Calculated properties

1. amorphous InGaO_x (In/Ga = 1/5), O atom (bonded to 3 Ga; 3.31 Å from the defect) at an O vacancy with one H 3.0 Å away (charge -1; as H on metal; the missing O was bonded to 3 Ga; the metals nearest to the vacant site are Ga at 1.4 Å, Ga at 1.7 Å, Ga at 2.2 Å, Ga at 3.5 Å and Ga at 3.5 Å): DFT (r2SCAN) (remark: such values missed their lab check; a learned potential made the glass; metals trap two of the electrons, and in HSE06 such forms are almost never as stable as charge +1; includes a lasting rearrangement of the glass) C_Q (e²qQ/h) of ¹⁷O 6.10 MHz, asymmetry ηQ of the quadrupole coupling tensor 0.32
2. amorphous oxide with a metal composition of In:Ga:Zn = 1:3:6, O atom (bonded to 1 In, 1 Ga and 1 Zn; 2.65 Å from the defect) at interstitial H (charge +1; as a hydroxyl; nearest metals Ga at 2.5 Å, Zn at 2.6 Å, In at 3.0 Å, Zn at 3.0 Å and Zn at 3.1 Å): HSE06 on r2SCAN geometries (remark: such values missed their lab check; a learned potential made the glass) C_Q (e²qQ/h) of ¹⁷O 4.77 MHz
3. amorphous InZnO_x (In/Zn = 1/2), O atom (bonded to 2 In and 2 Zn; 2.87 Å from the defect) at an O vacancy with two H 4.1 and 4.2 Å away (charge 0; as two H on metals; the missing O was bonded to 4 In; the metals nearest to the vacant site are In at 2.3 Å, In at 2.6 Å, In at 2.6 Å, In at 2.8 Å and Zn at 3.0 Å): HSE06 on r2SCAN geometries (remark: such values missed their lab check; a learned potential made the glass; the sign means little, as η is near 1) C_Q (e²qQ/h) of ¹⁷O -2.75 MHz
4. amorphous-phase Ga2O3, O atom (neighbours Ga at 1.83 Å (which has 4 O), Ga at 1.89 Å (5 O), Ga at 2.14 Å (5 O); 1.59 Å from the defect) at an O vacancy (charge +2; the missing O was bonded to 3 Ga; nearest metals Ga at 1.4 Å, Ga at 2.0 Å, Ga at 2.3 Å, Ga at 2.7 Å and Ga at 3.3 Å): HSE06 on r2SCAN geometries (remark: such values missed their lab check; a learned potential made the glass) C_Q (e²qQ/h) of ¹⁷O 6.33 MHz, asymmetry ηQ of the quadrupole coupling tensor 0.56
5. amorphous InZnO_x (In/Zn = 2/1), O atom (bonded to 4 In; 3.31 Å from the defect) at interstitial H (charge +1; as a hydroxyl; nearest metals Zn at 2.4 Å, In at 2.8 Å, In at 2.8 Å, In at 2.9 Å and In at 3.2 Å): DFT (r2SCAN) (remark: such values missed their lab check; a learned potential made the glass; the sign means little, as η is near 1) C_Q (e²qQ/h) of ¹⁷O -1.92 MHz, asymmetry ηQ of the quadrupole coupling tensor 0.92
6. amorphous InGaO_x (In/Ga = 3/1), O atom (bonded to 2 In and 1 Ga; 3.26 Å from the defect) at an O vacancy (charge +2; the missing O was bonded to 2 In and 1 Ga; nearest metals Ga at 2.1 Å, In at 2.5 Å, In at 2.7 Å, In at 3.1 Å and In at 3.2 Å): HSE06 on r2SCAN geometries (remark: such values missed their lab check; a learned potential made the glass) C_Q (e²qQ/h) of ¹⁷O 5.21 MHz
7. amorphous oxide with a metal composition of In:Ga:Zn = 1:2:1, O atom (bonded to 1 In, 1 Ga and 1 Zn; 2.67 Å from the defect) at an O vacancy with one H 3.5 Å away (charge -1; as H on metal; the missing O was bonded to 1 In and 2 Ga; the metals nearest to the vacant site are In at 1.5 Å, Ga at 1.7 Å, In at 2.6 Å, Ga at 2.9 Å and Ga at 3.2 Å): DFT (r2SCAN) (remark: such values missed their lab check; a learned potential made the glass; metals trap two of the electrons, and in HSE06 such forms are almost never as stable as charge +1) C_Q (e²qQ/h) of ¹⁷O 5.54 MHz, asymmetry ηQ of the quadrupole coupling tensor 0.57
8. amorphous In-Ga oxide (In:Ga = 2:1), O atom (bonded to 2 In and 2 Ga; 3.77 Å from the defect) at an O vacancy (charge 0; the missing O was bonded to 1 In and 2 Ga; nearest metals In at 1.5 Å, Ga at 1.9 Å, In at 3.2 Å, Ga at 3.2 Å and Ga at 3.4 Å): DFT (r2SCAN) (remark: such values missed their lab check; a learned potential made the glass; includes a lasting rearrangement of the glass) C_Q (e²qQ/h) of ¹⁷O -0.96 MHz, asymmetry ηQ of the quadrupole coupling tensor 0.76